DFT results

Compound & Symmetry & Theory & Volume [Å³/atom] \\
\hline
VW₂Si₆ & Immm, No. 71 & r²SCAN & 13.2 \\